{"formula": "Sr3Ba3As2P4(10-10) slab", "sg": "P-62m", "case": "outermost layer Ba, subsurface 2 P", "xc": "r2SCAN+rVV10", "surface energy [J/m2]": 0.93}
{"formula": "ZnMn3C(111) slab", "sg": "Pm-3m", "case": "outermost layer a half-occupied layer of C, subsurface Mn3Zn", "xc": "r2SCAN", "surface energy [J/m2]": 2.01}
{"formula": "DyPS4(213) slab", "sg": "I4_1/acd", "case": "outermost layer S (out of PS), subsurface 2 S, S, 2 S, 2 Dy, P (out of PS) and P3S3", "xc": "r2SCAN", "surface energy [J/m2]": 0.28}
{"formula": "HfTi2O", "sg": "Cmmm", "case": "(110) surface, ending in half a plane of O over Ti", "xc": "r2SCAN", "surface energy [J/m2]": 2.39}
{"formula": "vacancy-ordered double perovskite PtCs2Cl6(110) slab", "case": "outermost layer 2 Cl, subsurface Cs2PtCl2", "xc": "r2SCAN+rVV10", "surface energy [J/m2]": 0.23}
{"formula": "Pd2B(100) slab", "sg": "Pnnm", "case": "outermost layer a half-occupied layer of Pd, subsurface B, 2 Pd and B", "xc": "r2SCAN", "surface energy [J/m2]": 1.87}
{"formula": "SrGeOSe2", "sg": "P212121", "case": "(001) surface, ending in Se over Sr", "xc": "r2SCAN", "surface energy [J/m2]": 0.45}
{"formula": "Magnéli phase V6O11(102) slab", "case": "outermost layer V2O2, subsurface O", "xc": "r2SCAN", "surface energy [J/m2]": 1.14}
{"formula": "C10H12Br10S8(001) slab", "sg": "P-1", "case": "outermost layer H, subsurface H and C", "xc": "r2SCAN+rVV10", "surface energy [J/m2]": 0.11}
{"formula": "BeCdS2(110) slab", "sg": "I-42d", "case": "outermost layer S, subsurface CdBe", "xc": "r2SCAN", "surface energy [J/m2]": 0.54}
{"formula": "YbNdS3(011) slab", "sg": "Cmcm", "case": "outermost layer S, subsurface S, S and Nd2Yb2", "xc": "r2SCAN", "surface energy [J/m2]": 0.63}
{"formula": "InNiY(10-10) slab", "sg": "P-62m", "case": "outermost layer Y, subsurface Ni", "xc": "r2SCAN", "surface energy [J/m2]": 1.49}
{"formula": "Rh2SrP2(101) slab", "sg": "I4/mmm", "case": "outermost layer P, subsurface Rh", "xc": "r2SCAN", "surface energy [J/m2]": 0.97}
{"formula": "Rh3Te2(001) slab", "sg": "Cmcm", "case": "outermost layer a half-occupied layer of Te, subsurface Rh", "xc": "r2SCAN", "surface energy [J/m2]": 1.05}
{"formula": "Pt3Ta2S8(010) slab", "sg": "Pbam", "case": "outermost layer S, subsurface Pt and S", "xc": "r2SCAN", "surface energy [J/m2]": 0.25}
{"formula": "Ag3PO4(11-1) slab", "sg": "C2/c", "case": "outermost layer a half-occupied layer of Ag, subsurface O", "xc": "r2SCAN", "surface energy [J/m2]": 0.45}
{"formula": "In2Ba7Se6F8(010) slab", "sg": "C2/m", "case": "outermost layer In2Ba7Se6F8, subsurface In2Ba7Se6F8", "xc": "r2SCAN", "surface energy [J/m2]": 0.58}
{"formula": "GeAsTe3", "sg": "P-31m", "case": "(0001) surface, ending in 3 Te over Ge", "xc": "r2SCAN+rVV10", "surface energy [J/m2]": 0.15}
{"formula": "Nb2LaRbO7(010) slab", "sg": "Imma", "case": "outermost layer a half-occupied layer of Rb, subsurface O", "xc": "r2SCAN", "surface energy [J/m2]": 0.26}
{"formula": "Mg13Co", "sg": "C2/m", "case": "(100) surface, ending in Mg over 2 Mg", "xc": "r2SCAN", "surface energy [J/m2]": 0.76}
{"formula": "BaCa2Ge3O9", "sg": "P-1", "case": "(01-1) surface, ending in 2 O over CaO", "xc": "r2SCAN", "surface energy [J/m2]": 0.69}
{"formula": "Ni2SrAs2(103) slab", "sg": "I4/mmm", "case": "outermost layer Ni, subsurface As", "xc": "r2SCAN", "surface energy [J/m2]": 0.61}
{"formula": "V3B2", "sg": "P4/mbm", "case": "(100) surface, ending in V over B", "xc": "r2SCAN", "surface energy [J/m2]": 4.20}
{"formula": "Mo2FeNaO8(100) slab", "sg": "C2/c", "case": "outermost layer O, subsurface MoO and O", "xc": "r2SCAN+U", "surface energy [J/m2]": 0.58}
{"formula": "PdLa2BaO5(110) slab", "sg": "P4/mbm", "case": "outermost layer a half-occupied layer of Ba2O2, subsurface La", "xc": "r2SCAN", "surface energy [J/m2]": 1.27}
{"formula": "weberite-type TaY3O7(011) slab", "sg": "C222_1", "case": "outermost layer 2 O, subsurface O", "xc": "r2SCAN", "surface energy [J/m2]": 0.96}
{"formula": "Ga4BaSe7(010) slab", "sg": "Pc", "case": "outermost layer a half-occupied layer of Se, subsurface BaGaSe", "xc": "r2SCAN+rVV10", "surface energy [J/m2]": 0.64}
{"formula": "CuHf4Si4(001) slab", "sg": "C2/m", "case": "outermost layer HfSi, subsurface HfSi and Cu", "xc": "r2SCAN", "surface energy [J/m2]": 2.00}
{"formula": "Ca5Ga2N4", "sg": "Cmce", "case": "(010) surface, ending in half a plane of N over half a plane of Ca, half a plane of Ca, half a plane of N and Ca", "xc": "r2SCAN", "surface energy [J/m2]": 1.13}
{"formula": "HfZn2O4(201) slab", "sg": "C2/m", "case": "outermost layer O, subsurface Zn", "xc": "r2SCAN", "surface energy [J/m2]": 1.05}
{"formula": "Ir2Sm5(001) slab", "sg": "C2/c", "case": "outermost layer SmIr, subsurface Sm", "xc": "r2SCAN", "surface energy [J/m2]": 1.16}
{"formula": "orthorhombic VTbO3(100) slab", "case": "outermost layer 2 O, subsurface Tb", "xc": "r2SCAN+U", "surface energy [J/m2]": 1.54}